crystal  space group  case  functional  remark  residual resistivity of one spin channel alone (spin parallel to the starting moments) [μΩ cm]  residual resistivity of one spin channel alone (spin antiparallel to the starting moments) [μΩ cm]
Ru  P6_3/mmc  random substitution of ruthenium by cobalt, 3.1 per 100 lattice sites, begun with parallel moments, atoms at rest, averaged over directions  LDA + Kubo-Greenwood on PBEsol geometries  functionals differ widely on it  6.3  6.2